First-principles data

compound, system, functional, remark, "core-level Ti 2p3/2 binding energy (from the Fermi level, calibrated to one measured line) [eV]"
pristine (001) facet of C54-type TiSi₂, "surface Ti atom (bonded to 8 Si, and to N of the adsorbate; level with the adsorbate-free surface's top heavy atom) beside intact adsorbed N2H4, coverage 0.64 × 10¹⁴ cm⁻²", r2SCAN ΔSCF on r2SCAN+rVV10 geometries, "its lab check passed, but had no case like this; the thin slab distorts; the surface is metastable, as it has a lower form; its calibration, in a metal, may not carry over", 453.99
"TiN(111), with a full layer of O in the places of the next N, and H on one O in three", "surface Ti atom (bonded to 3 O, and to O and C of the adsorbate; 0.7 Å above the adsorbate-free surface's top heavy atom) beside intact adsorbed benzaldehyde, coverage 1.08 per nm²", PBEsol ΔSCF on r2SCAN+rVV10 geometries, "its lab check passed, but had no case like this; an idealized termination; its calibration, in a metal, may not carry over; a bond of the surface opens", 455.30